First-principles data

compound  symmetry  method  result
FeNi4Pt4  I4/mmm  r2SCAN  field gradient Vzz (Pt) -2.62 ×10²¹ V/m²; field gradient's asymmetry (Pt) 0.46
CsAuCl4  C2/c  r2SCAN + SOC  undoped conductivity over relaxation time (best conducting, 900 K) 0.00011 ×10¹⁸ per Ω m s